Calculated properties

GaCuNi2Sc4 (space group #166)
functional: DFT (r2SCAN)
average QTAIM atomic volume of Sc: 11.3 Å³
average QTAIM atomic volume of Ni: 21.9 Å³
average QTAIM atomic volume of Cu: 21.3 Å³
average QTAIM atomic volume of Ga: 23.3 Å³

Sc2CuAu2ZnAl2 (space group P-4m2)
functional: DFT (r2SCAN)
average QTAIM atomic volume of Sc: 10.4 Å³
average QTAIM atomic volume of Cu: 17.1 Å³
average QTAIM atomic volume of Au: 27.2 Å³
average QTAIM atomic volume of Zn: 17.7 Å³
average QTAIM atomic volume of Al: 10.8 Å³

RuLaGe2Si (space group #107)
functional: DFT (r2SCAN)
average QTAIM atomic volume of La: 21.2 Å³
average QTAIM atomic volume of Ru: 20.4 Å³
average QTAIM atomic volume of Ge: 18.4 Å³
average QTAIM atomic volume of Si: 18.3 Å³

CaCuCl3 (space group C2/c)
functional: r²SCAN+rVV10
average QTAIM atomic volume of Ca: 13.1 Å³
average QTAIM atomic volume of Cu: 14.3 Å³
average QTAIM atomic volume of Cl: 30.3 Å³

ThCr2Si2-type Ni2KSe2
functional: DFT (r2SCAN)
average QTAIM atomic volume of K: 20.1 Å³
average QTAIM atomic volume of Ni: 12.7 Å³
average QTAIM atomic volume of Se: 27.7 Å³

Ti4SnBi (space group C2/m)
functional: DFT (r2SCAN)
average QTAIM atomic volume of Ti: 14.7 Å³
average QTAIM atomic volume of Sn: 26.3 Å³
average QTAIM atomic volume of Bi: 27.8 Å³

CoAsO4 (space group #74)
functional: r²SCAN+U
average QTAIM atomic volume of Co: 7.3 Å³
average QTAIM atomic volume of As: 6.2 Å³
average QTAIM atomic volume of O: 12.2 Å³

PaMnRbSe4 (space group #11)
functional: r²SCAN+rVV10
average QTAIM atomic volume of Rb: 29.1 Å³
average QTAIM atomic volume of Mn: 13.4 Å³
average QTAIM atomic volume of Pa: 20.6 Å³
average QTAIM atomic volume of Se: 34.4 Å³

Pt6NiLa2Ge (space group #12)
functional: DFT (r2SCAN)
average QTAIM atomic volume of La: 20.9 Å³
average QTAIM atomic volume of Ni: 12.6 Å³
average QTAIM atomic volume of Pt: 21.9 Å³
average QTAIM atomic volume of Ge: 13.7 Å³

ZnMnAlS4 (space group Imma)
functional: DFT (r2SCAN)
average QTAIM atomic volume of Zn: 13.4 Å³
average QTAIM atomic volume of Mn: 9.9 Å³
average QTAIM atomic volume of Al: 4.6 Å³
average QTAIM atomic volume of S: 24.8 Å³

CuInGaO4 (space group R3m)
functional: r²SCAN+U
average QTAIM atomic volume of Cu: 9.9 Å³
average QTAIM atomic volume of In: 12.0 Å³
average QTAIM atomic volume of Ga: 8.2 Å³
average QTAIM atomic volume of O: 12.7 Å³

Sb3AsSe6 (space group #11)
functional: r²SCAN+rVV10
average QTAIM atomic volume of Sb: 23.2 Å³
average QTAIM atomic volume of As: 21.8 Å³
average QTAIM atomic volume of Se: 31.3 Å³